Simulation summary

Within ωB97M-V//ωB97X-D3(BJ), gaseous InMeI2 (name: diiodo(methyl)indium) (remark: not checked against measurements) is found to have a vertical ionization energy of 9.24 eV, an adiabatic ionisation potential (AIP) of 8.84 eV and an electron affinity E(optimized neutral) − E(optimized anion) of 1.76 eV.
gaseous PMe2(NCO) (name: (isocyanato)dimethylphosphine) was studied in B2GP-PLYP-D3(BJ)//ωB97X-D3(BJ) (remark: not checked against measurements), where its vertical ionization energy equals 8.87 eV and its adiabatic ionisation potential (AIP) equals 8.13 eV.
gaseous SbH2Et (name: ethyldihydridoantimony) was studied in PBE0-D3(BJ)//ωB97X-D3(BJ) (remark: not checked against measurements), where its vertical ionization energy equals 8.90 eV and its adiabatic ionisation potential (AIP) equals 8.44 eV.
gaseous La(SH)2 (name: bis(sulfanyl)lanthanum) was studied in r2SCAN-D4//ωB97X-D3(BJ) (remark: not checked against measurements), where its vertical ionization energy equals 5.79 eV, its adiabatic ionisation potential (AIP) equals 5.62 eV and its VEA equals 1.03 eV.
Within ωB97M-V//ωB97X-D3(BJ), gaseous RuH3 (name: ruthenium trihydride) (remark: not checked against measurements) is found to have a vertical ionization energy of 8.92 eV, an adiabatic ionization energy (rearranged cation) of 7.67 eV and a VEA of 0.91 eV.
gaseous S2Cl2 (name: disulfur dichloride) was studied in PBE0-D3(BJ)//ωB97X-D3(BJ), where its vertical ionization energy equals 9.83 eV and its adiabatic ionisation potential (AIP) equals 9.27 eV.
Within ωB97M-V//ωB97X-D3(BJ), gaseous WCl2Br2 (name: dibromodichlorotungsten) (remark: not checked against measurements) is found to have a vertical ionization energy of 8.33 eV, an adiabatic ionisation potential (AIP) of 8.11 eV, a VEA of 1.79 eV, an electron affinity E(optimized neutral) − E(optimized anion) of 2.39 eV and a VDE (anion) of 2.95 eV.
gaseous AsO(OH)2 (name: dihydroxooxoarsenic) was studied in CCSD(T)//ωB97X-D3(BJ) (remark: not checked against measurements), where its vertical ionization energy equals 10.30 eV, its adiabatic ionisation potential (AIP) equals 8.86 eV, its VEA equals 2.70 eV, its electron affinity E(optimized neutral) − E(optimized anion) equals 3.38 eV and its VDE (anion) equals 3.78 eV.